Simulation summary

Formula  Space group  Theory  Fe 3d electron count per atom (filled states)  Occupied Fe 3d band center relative to the valence band maximum [eV]  O 2p electron count per atom (filled states)  Occupied O 2p band center relative to the valence band maximum [eV]  F 2p electron count per atom (filled states)  Occupied F 2p band center relative to the valence band maximum [eV]
Fe₅O₄F₈  Cmmm  r2SCAN+U  5.6  -5.59  5.1  -2.27  5.7  -3.41